Computed values

According to r2SCAN on HSE06 geometries, Ru substituting for Al in sapphire (aluminum(III) oxide) (charge 0, spin 1/2, about C3 symmetry, nucleus: Al with 6 O at 1.85 to 1.99 Å, 3.54 Å from the atom with the most spin, mean of 3 alike) has a ²⁷Al CQ of -3.09 MHz and a net spin within the atom's Voronoi cell of 0.002 electrons.
At the HSE06 level, Pd substituting for Al in aluminium nitride (AlN) (charge 0, spin 3/2, about C3v symmetry, nucleus: Al with 4 N at 1.87 to 1.90 Å, 3.11 Å from the atom with the most spin, mean of 3 alike) shows a ²⁷Al CQ of 2.47 MHz, a ηQ of 0.75, a net spin within the atom's Voronoi cell of 0.006 electrons and a d-orbital spin population in the atom's PAW sphere of 0.003 electrons.